Calculated properties

At the PBEsol ΔSCF on r²SCAN+rVV10 geometries level, a surface Ru atom (bonded to 2 H and 9 Ru, and to O of the adsorbate; level with the adsorbate-free surface's top heavy atom; one of 3 alike) beside reacted CF3COOH (turned into C2H2F3O2 (with H from the slab, on Ru)) on Ru(0001) slab with H adatoms in threefold fcc sites at full monolayer coverage (coverage 0.99 per nm²) (remark: its lab check passed, but had no case like this; other products may be lower) shows a core-level Ru 3d5/2 binding energy (from the Fermi level, calibrated to one measured line) of 279.94 eV and a core-level Ru 3d5/2 binding-energy shift (relative to the substrate's own line) of -0.05 eV.